{"formula": "FeMnZn2", "sg": "No. 139", "xc": "r²SCAN", "mean net atomic charge of Mn from Bader analysis [e]": 0.39, "mean net atomic charge of Fe from Bader analysis [e]": 0.00, "mean net atomic charge of Zn from Bader analysis [e]": -0.20}
{"formula": "barium manganese tetrafluoride (BaMnF4)", "sg": "No. 36", "xc": "r²SCAN+U", "mean net atomic charge of Ba from Bader analysis [e]": 1.74, "mean net atomic charge of Mn from Bader analysis [e]": 1.64, "mean net atomic charge of F from Bader analysis [e]": -0.84}
{"formula": "Na2CdPdCl6", "sg": "P1", "xc": "r²SCAN+rVV10", "mean net atomic charge of Na from Bader analysis [e]": 0.89, "mean net atomic charge of Cd from Bader analysis [e]": 1.20, "mean net atomic charge of Pd from Bader analysis [e]": 0.72, "mean net atomic charge of Cl from Bader analysis [e]": -0.62}
{"formula": "C8H32Mg2N2O24", "sg": "No. 2", "xc": "r²SCAN+rVV10", "mean net atomic charge of N from Bader analysis [e]": -1.27, "mean net atomic charge of H from Bader analysis [e]": 0.63, "mean net atomic charge of Mg from Bader analysis [e]": 1.78, "mean net atomic charge of C from Bader analysis [e]": 1.19, "mean net atomic charge of O from Bader analysis [e]": -1.28}
{"formula": "CuGa3Sr2", "sg": "No. 69", "xc": "r²SCAN", "mean net atomic charge of Sr from Bader analysis [e]": 1.37, "mean net atomic charge of Cu from Bader analysis [e]": -0.62, "mean net atomic charge of Ga from Bader analysis [e]": -0.71}
{"formula": "BaNa2S4Sn", "sg": "No. 121", "xc": "r²SCAN+rVV10", "mean net atomic charge of Na from Bader analysis [e]": 0.84, "mean net atomic charge of Ba from Bader analysis [e]": 1.53, "mean net atomic charge of Sn from Bader analysis [e]": 1.60, "mean net atomic charge of S from Bader analysis [e]": -1.20}
{"formula": "TiTaNiAu", "sg": "P4mm", "xc": "r²SCAN", "mean net atomic charge of Ti from Bader analysis [e]": 1.29, "mean net atomic charge of Ta from Bader analysis [e]": 0.37, "mean net atomic charge of Ni from Bader analysis [e]": -0.55, "mean net atomic charge of Au from Bader analysis [e]": -1.11}
{"formula": "Ba2In17", "sg": "No. 166", "xc": "r²SCAN", "mean net atomic charge of Ba from Bader analysis [e]": 1.28, "mean net atomic charge of In from Bader analysis [e]": -0.15}
{"formula": "Fr3PaTe4", "sg": "No. 65", "xc": "r²SCAN+rVV10", "mean net atomic charge of Fr from Bader analysis [e]": 0.76, "mean net atomic charge of Pa from Bader analysis [e]": 1.93, "mean net atomic charge of Te from Bader analysis [e]": -1.05}
{"formula": "Ca2P2Se6", "sg": "No. 14", "xc": "r²SCAN", "mean net atomic charge of Ca from Bader analysis [e]": 1.54, "mean net atomic charge of P from Bader analysis [e]": 0.41, "mean net atomic charge of Se from Bader analysis [e]": -0.65}
{"formula": "Y12Cu5In", "sg": "Immm", "xc": "r²SCAN", "mean net atomic charge of Y from Bader analysis [e]": 1.07, "mean net atomic charge of Cu from Bader analysis [e]": -2.06, "mean net atomic charge of In from Bader analysis [e]": -2.60}
{"formula": "KS3Sn", "sg": "No. 2", "xc": "r²SCAN+rVV10", "mean net atomic charge of K from Bader analysis [e]": 0.84, "mean net atomic charge of Sn from Bader analysis [e]": 1.64, "mean net atomic charge of S from Bader analysis [e]": -0.83}
{"formula": "Cu2Ge4NbV", "sg": "No. 99", "xc": "r²SCAN", "mean net atomic charge of Nb from Bader analysis [e]": 1.05, "mean net atomic charge of V from Bader analysis [e]": 1.00, "mean net atomic charge of Cu from Bader analysis [e]": -0.10, "mean net atomic charge of Ge from Bader analysis [e]": -0.46}
{"formula": "Ir3RuV4", "sg": "No. 26", "xc": "r²SCAN", "mean net atomic charge of V from Bader analysis [e]": 1.19, "mean net atomic charge of Ru from Bader analysis [e]": -0.79, "mean net atomic charge of Ir from Bader analysis [e]": -1.33}
{"formula": "CuH3Na", "sg": "No. 2", "xc": "r²SCAN", "mean net atomic charge of Na from Bader analysis [e]": 0.85, "mean net atomic charge of Cu from Bader analysis [e]": 0.14, "mean net atomic charge of H from Bader analysis [e]": -0.33}
{"formula": "Fe7GaN2", "sg": "No. 225", "xc": "r²SCAN", "mean net atomic charge of Fe from Bader analysis [e]": 0.45, "mean net atomic charge of Ga from Bader analysis [e]": -0.07, "mean net atomic charge of N from Bader analysis [e]": -1.53}